Simulation summary

TaGeC2 (space group P63mc), (10-10) surface, 14.1 Å film; LDA; density of states within about 0.2 eV of the Fermi level 0.240 states/eV per atom
(0001) Sr3CrN3 surface (space group P63/m), 7.9 Å thick film; PBE (remark: doubtful); density of states within about 0.2 eV of the Fermi level 0.327 states/eV per atom
(010) TaWSi4 surface (space group Cmmm), 8.0 Å thick film; PBEsol; density of states within about 0.2 eV of the Fermi level 0.391 states/eV per atom
(100) Nb2Mo3 surface (space group C2/m), 19.4 Å thick film; r²SCAN; density of states within about 0.2 eV of the Fermi level 0.608 states/eV per atom
(0001) Sc3Cd surface (space group P63/mmc), 15.6 Å thick film; WC; density of states within about 0.2 eV of the Fermi level 1.701 states/eV per atom
CoNiSi2 (space group Pmc21); r²SCAN; density of states within about 0.2 eV of the Fermi level 0.304 states/eV per atom
Y2C2IBr (space group Cm), sheet, 2 layers; r²SCAN; density of states within about 0.2 eV of the Fermi level 0.286 states/eV per atom
(100) PdNiSi2 surface (space group Pmn21), 3.4 Å thick film; r²SCAN; density of states within about 0.2 eV of the Fermi level 0.423 states/eV per atom
Ti4VCN4 (space group Immm); r²SCAN; density of states within about 0.2 eV of the Fermi level 0.444 states/eV per atom
(001) pyrite-type PdSb2 surface, 9.7 Å thick film; vdW-DF-C09; density of states within about 0.2 eV of the Fermi level 0.427 states/eV per atom
(100) FeCl2 surface (space group P42/mnm), 8.9 Å thick film; LDA (remark: not the ground state); density of states within about 0.2 eV of the Fermi level 1.092 states/eV per atom; spin polarisation near the Fermi level -99.99 %; largest spin moment on one atom 3.541 μB
(110) Ti2Ag surface (space group I4/mmm), 12.1 Å thick film; r²SCAN; density of states within about 0.2 eV of the Fermi level 1.266 states/eV per atom
V2RuCoGe2 (space group Pmn21), (100) surface, 7.6 Å film; LDA; density of states within about 0.2 eV of the Fermi level 0.911 states/eV per atom
1T-TiSe2 (space group P-3m1), sheet, 5 layers thick; rev-vdW-DF2; density of states within about 0.2 eV of the Fermi level 0.317 states/eV per atom
InGaSb2 (space group Cm), (010) surface, 5.8 Å film; PBEsol (remark: doubtful); density of states within about 0.2 eV of the Fermi level 0.412 states/eV per atom
(001) orthorhombic Ti3Sn surface, 9.4 Å thick film; PW91; density of states within about 0.2 eV of the Fermi level 1.368 states/eV per atom